Calculated properties

Q: What does r2SCAN on r2SCAN+rVV10 geometries give for a surface O atom (bonded to H and Si, and to Al of the adsorbate; donating an H bond to O; 0.1 Å below the adsorbate-free surface's top heavy atom) beside the adsorbed product of the step O-AlMe2* + N2H4 → O-AlMe(NHNH2)* + CH4 (earlier: AlMe3 monomer binds at O-H and loses Me as CH4) on α-cristobalite SiO₂(101) surface with 4.9 single silanol groups per nm² (coverage 0.61 per nm²) (remark: the product may have lower forms)?
A: The ground-state q_Bader(O) is -1.55 e and the Bader charge of O with the core hole (hole charge included) is -0.94 e.

Task: estimate the r2SCAN result for the complex formed by a substitutional tungsten impurity at the hafnium site and a substitutional tin impurity at the hafnium site in monoclinic HfO₂ [P2₁/c] (charge +2).
Answer: atoms-in-molecules (AIM) charge of one oxygen atom 1.1 Å from the defect's center -1.21 e, atoms-in-molecules (AIM) charge of one oxygen atom 1.5 Å from the defect's center -1.21 e, atoms-in-molecules (AIM) charge of one oxygen atom 2.4 Å from the defect's center -1.15 e, atoms-in-molecules (AIM) charge of one oxygen atom 2.5 Å from the defect's center -1.32 e, mean Bader charge per atom for 2 O atoms lying 2.8 Å from the defect center -1.33 e and Bader charge of one O atom 3.0 Å from the defect center (lower value of the 2 types at that distance) -1.29 e

Task: estimate the r2SCAN result for the complex formed by a substitutional lanthanum impurity at the zirconium site and a substitutional germanium impurity at the zirconium site in monoclinic O₂Zr (charge -1, atom: O with 3 Zr at 2.03 to 2.10 Å, 3.0 Å from the defect).
Answer: O Bader charge q (ground state) -1.29 e and Δq_Bader(O) relative to the pristine bulk 0.07 e

Task: estimate the r2SCAN on r2SCAN+rVV10 geometries result for an O atom (in C5H14NOSn; bonded to H and Sn; donating an H bond to O) of the adsorbed product of the step O-Sn(iPr)(NMe2)2* + H2O → O-Sn(iPr)(NMe2)(OH)* + HNMe2 (earlier: Sn(iPr)(NMe2)3 binds at O-H and loses NMe2 as HNMe2) on amorphous InGaZnO4 with 6.9 OH per nm² (coverage 0.86 per nm²) (remark: one small patch, and a learned potential made the glass; the surface is metastable, as it has a lower form; the product may have lower forms).
Answer: ground-state q_Bader(O) -1.26 e, Bader charge of O with the core hole (hole charge included) -0.88 e and number of electrons gained by the adsorbate on core-hole formation from Bader analysis, which overestimates the charge transfer 0.19

Q: What does r2SCAN on r2SCAN+rVV10 geometries give for an O atom (in C4H10AlO; bonded to C and Al) of the adsorbed product of the step O-H* + AlMe2(OiPr) → O-AlMe(OiPr)* + CH4 on Ge(100)-(2×1) with one OH and one H coadsorbed on each dimer in a non-alternating arrangement along the row (coverage 0.78 per nm²) (remark: the product may have lower forms)?
A: The ground-state q_Bader(O) is -1.41 e, the Bader charge of O with the core hole (hole charge included) is -0.80 e and the number of electrons gained by the adsorbate on core-hole formation from Bader analysis, which overestimates the charge transfer is 0.12.

Q: What does r2SCAN on r2SCAN+rVV10 geometries give for a surface O atom (bonded to 3 Al, and to Ti of the adsorbate; 0.1 Å below the adsorbate-free surface's top heavy atom; O-Al 1.79 to 1.99 Å, O-adsorbate Ti 2.19 Å) beside intact adsorbed TiBr4 on bare α-Al₂O₃ (0001) substrate (coverage 0.73 per nm²) (remark: partly dissociated, with a bond stretched by over 18%)?
A: The ground-state q_Bader(O) is -1.58 e and the Bader charge of O with the core hole (hole charge included) is -0.94 e.

Q: What does r2SCAN give for the complex formed by a substitutional tantalum impurity at the hafnium site and a substitutional scandium impurity at the hafnium site in ordered Hf₀.₅Zr₀.₅O₂ [Pc] (polar orthorhombic phase, Hf and Zr in alternate (001) planes, charge 0)?
A: The atoms-in-molecules (AIM) charge of one oxygen atom 1.2 Å from the defect's center is -1.32 e, the atoms-in-molecules (AIM) charge of one oxygen atom 1.3 Å from the defect's center is -1.28 e, the atoms-in-molecules (AIM) charge of one oxygen atom 2.3 Å from the defect's center is -1.30 e, the atoms-in-molecules (AIM) charge of one oxygen atom 2.7 Å from the defect's center is -1.35 e, the mean Bader charge per atom for 4 O atoms lying 2.9 Å from the defect center is -1.31 e and the atoms-in-molecules (AIM) charge of one oxygen atom 3.2 Å from the defect's center is -1.32 e.

Task: estimate the r2SCAN on r2SCAN+rVV10 geometries result for an O atom (in C4H12O4Ti; bonded to C and Ti; O-C 1.40 Å, O-Ti 1.81 Å; one of 2 alike) of reacted Ti(OMe)4 (turned into C4H12ClO4Ti (with Cl from the slab, on Si)) on Cl-terminated Si(100)-(2×1) (one Cl per dimer atom) (coverage 0.85 per nm²) (remark: other products may be lower).
Answer: ground-state q_Bader(O) -1.13 e, Bader charge of O with the core hole (hole charge included) -0.69 e, number of electrons gained by the adsorbate on core-hole formation from Bader analysis, which overestimates the charge transfer 0.20 and spread of the O 1s initial-state shifts across like atoms (highest minus lowest) 0.23 eV